First-principles data

amorphous As30Sb24Te26Se20
functional: r2SCAN+rVV10
remark: a learned potential made the glass
harmonic heat capacity (100 K): 0.191 J/(g K)
harmonic heat capacity (150 K): 0.218 J/(g K)
harmonic heat capacity (200 K): 0.230 J/(g K)
harmonic heat capacity (250 K): 0.236 J/(g K)
harmonic heat capacity (300 K): 0.239 J/(g K)
harmonic heat capacity (400 K): 0.243 J/(g K)

melt-quenched amorphous Si₀.₇₉Al₀.₁₁B₀.₁O₁.₉
functional: r2SCAN+rVV10
remark: a learned potential made the glass; the cells have voids
harmonic heat capacity (100 K): 0.269 J/(g K)
harmonic heat capacity (150 K): 0.421 J/(g K)
harmonic heat capacity (200 K): 0.550 J/(g K)
harmonic heat capacity (250 K): 0.659 J/(g K)
harmonic heat capacity (300 K): 0.751 J/(g K)
harmonic heat capacity (400 K): 0.893 J/(g K)

melt-quenched amorphous Al₀.₆₇La₀.₃₃O₁.₅
functional: r2SCAN+rVV10
remark: a learned potential made the glass
harmonic heat capacity (500 K): 0.614 J/(g K)
harmonic heat capacity (600 K): 0.640 J/(g K)

melt-quenched amorphous hafnium aluminum oxynitride (Al/(Hf+Al) = 0.3, N/(N+O) = 0.32)
functional: r2SCAN+rVV10
remark: a learned potential made the glass
harmonic heat capacity (500 K): 0.360 J/(g K)
harmonic heat capacity (600 K): 0.374 J/(g K)

melt-quenched amorphous Ta₀.₄₈Hf₀.₂₆La₀.₁₅Nb₀.₁₁O₂.₂₂
functional: r2SCAN+rVV10
remark: a learned potential made the glass
harmonic heat capacity (100 K): 0.134 J/(g K)
harmonic heat capacity (150 K): 0.195 J/(g K)
harmonic heat capacity (200 K): 0.241 J/(g K)
harmonic heat capacity (250 K): 0.277 J/(g K)
harmonic heat capacity (300 K): 0.303 J/(g K)
harmonic heat capacity (400 K): 0.337 J/(g K)

melt-quenched amorphous Hf₀.₅₄Ta₀.₄₆O₂.₂₃
functional: r2SCAN+rVV10
remark: a learned potential made the glass
harmonic heat capacity (500 K): 0.331 J/(g K)
harmonic heat capacity (600 K): 0.343 J/(g K)

melt-quenched amorphous SiB₂N₃H₄ (ρ = 2.261 g/cm³)
functional: r2SCAN+rVV10
remark: a learned potential made the glass
harmonic heat capacity (500 K): 1.51 J/(g K)
harmonic heat capacity (600 K): 1.69 J/(g K)

amorphous In70Si30 oxide
functional: r2SCAN+rVV10
remark: a learned potential made the glass
harmonic heat capacity (100 K): 0.183 J/(g K)
harmonic heat capacity (150 K): 0.265 J/(g K)
harmonic heat capacity (200 K): 0.329 J/(g K)
harmonic heat capacity (250 K): 0.378 J/(g K)
harmonic heat capacity (300 K): 0.416 J/(g K)
harmonic heat capacity (400 K): 0.467 J/(g K)

melt-quenched amorphous Se₀.₉₂As₀.₀₈
functional: r2SCAN+rVV10
remark: a learned potential made the glass
harmonic heat capacity (500 K): 0.312 J/(g K)
harmonic heat capacity (600 K): 0.313 J/(g K)

melt-quenched amorphous silicon yttrium aluminum oxynitride (Y/(Si+Y+Al) = 0.37, Al/(Si+Y+Al) = 0.05, N/(N+O) = 0.15)
functional: r2SCAN+rVV10
remark: a learned potential made the glass
harmonic heat capacity (100 K): 0.214 J/(g K)
harmonic heat capacity (150 K): 0.333 J/(g K)
harmonic heat capacity (200 K): 0.429 J/(g K)
harmonic heat capacity (250 K): 0.506 J/(g K)
harmonic heat capacity (300 K): 0.568 J/(g K)
harmonic heat capacity (400 K): 0.658 J/(g K)

melt-quenched amorphous Sb₀.₅₈Te₀.₄₂
functional: r2SCAN+rVV10
remark: a learned potential made the glass
harmonic heat capacity (500 K): 0.199 J/(g K)
harmonic heat capacity (600 K): 0.200 J/(g K)

amorphous Bi63Pb37 oxide
functional: r2SCAN+rVV10
remark: a learned potential made the glass
harmonic heat capacity (500 K): 0.237 J/(g K)
harmonic heat capacity (600 K): 0.241 J/(g K)

melt-quenched amorphous Se₀.₈₁Ag₀.₁₉
functional: r2SCAN+rVV10
remark: a learned potential made the glass
harmonic heat capacity (500 K): 0.291 J/(g K)
harmonic heat capacity (600 K): 0.293 J/(g K)

melt-quenched amorphous Ti₀.₅₁Al₀.₄₉O₁.₇₅
functional: r2SCAN+rVV10
remark: a learned potential made the glass
harmonic heat capacity (100 K): 0.223 J/(g K)
harmonic heat capacity (150 K): 0.386 J/(g K)
harmonic heat capacity (200 K): 0.524 J/(g K)
harmonic heat capacity (250 K): 0.634 J/(g K)
harmonic heat capacity (300 K): 0.717 J/(g K)
harmonic heat capacity (400 K): 0.829 J/(g K)

melt-quenched amorphous Li₂O-GeO₂ (molar ratio 5:95)
functional: r2SCAN+rVV10
remark: a learned potential made the glass; the cells have voids
harmonic heat capacity (500 K): 0.635 J/(g K)
harmonic heat capacity (600 K): 0.663 J/(g K)

melt-quenched amorphous InZnOx (In:Zn = 93:7)
functional: r2SCAN+rVV10
remark: a learned potential made the glass
harmonic heat capacity (500 K): 0.417 J/(g K)
harmonic heat capacity (600 K): 0.428 J/(g K)